Task: estimate the PET-OMat-S (machine-learned potential) result for Mg₂HgZnTe₄ in #156.
Answer: lowest optical-branch frequency at the BZ center (negative for an imaginary mode) 21.93 cm^-1, mean κ_lat (T = 300 K) 2.243 W/(m·K), phonon thermal conductivity perpendicular to the c-axis at 300 K 2.628 W/(m·K), lattice contribution to the c-axis thermal conductivity at 300 K 1.473 W/(m·K) and Tr(κL)/3 at 300 K with zero isotopic mass variance 2.282 W/(m·K)